crystal & symmetry & theory & direct absorption onset at α = 1 μm⁻¹ [eV] & calculated absorption edge offset above E$_g$ [eV] & direct absorption onset at α = 10 μm⁻¹ [eV] & α at 589 nm (direct transitions only) [per μm] & η$_{max}$ of an ideal 0.5 μm thick solar cell (direct transitions only) [%] \\
\hline
Ra$_3$HgGe$_2$O$_8$ & P$\bar{3}$m1 & r2SCAN shifted to the HSE06 gap & 3.52 & 0.28 & 4.15 & 0.00 & 1.0 \\
KTlAl$_2$Br$_8$ & R$\bar{3}$ & r2SCAN+rVV10 shifted to the HSE06 gap & 5.66 & 0.02 & 5.71 & 0.00 & 0.0 \\
12R-PbI$_2$ & - & r2SCAN+rVV10 shifted to the HSE06 gap & 3.27 & 0.33 & 3.68 & 0.00 & 3.0 \\
CsMgVO4 & P21/m & r2SCAN shifted to the HSE06 gap & 5.24 & 0.03 & 5.30 & 0.00 & 0.0 \\
KPb$_2$BiCl$_8$ & P2/m & r2SCAN+rVV10 shifted to the HSE06 gap & 4.12 & 0.42 & 4.23 & 0.00 & 0.0 \\
C$_4$H$_{10}$Cl$_2$S$_2$Zn & P2$_1$/c & r2SCAN+rVV10 shifted to the HSE06 gap & 6.10 & 0.04 & 6.50 & 0.00 & 0.0 \\
K$_2$F$_3$ & Imma & r2SCAN shifted to the HSE06 gap & 3.13 & 0.18 & 5.29 & 0.00 & 2.5 \\
CaGeO$_3$ & I4$_1$/a & r2SCAN shifted to the HSE06 gap & 4.90 & 0.32 & 5.86 & 0.00 & 0.0 \\
YbBPO$_5$ & P3$_2$21 & r2SCAN shifted to the HSE06 gap & 4.84 & 1.47 & 5.23 & 0.00 & 0.2 \\
CaZnSnF$_6$ & P312 & r2SCAN shifted to the HSE06 gap & 5.15 & 0.28 & 5.35 & 0.00 & 0.0 \\
MgTe$_2$O$_5$ & Pbcn & r2SCAN shifted to the HSE06 gap & 3.86 & 0.49 & 4.12 & 0.00 & 0.5 \\
Ni3Cr10O18 & P-3 & r2SCAN+U shifted to the HSE06 gap & 4.27 & 0.30 & 4.59 & 0.00 & 0.0 \\
La$_4$Zr$_3$O$_{12}$ & P1 & r2SCAN shifted to the HSE06 gap & 5.63 & 0.16 & 6.08 & 0.00 & 0.0 \\
FrRb3I4 & Cmmm & r2SCAN+rVV10 shifted to the HSE06 gap & 4.80 & 0.03 & 5.59 & 0.00 & 0.0 \\
BaLa$_8$CoSi$_6$O$_{26}$ & P1 & r2SCAN+U shifted to the HSE06 gap & 6.13 & 1.00 & 6.72 & 0.00 & 0.0 \\
Zn(O$_2$)Cl$_2$ & P$\bar{1}$ & r2SCAN+rVV10 shifted to the HSE06 gap & 5.02 & 0.09 & 5.13 & 0.00 & 0.0 \\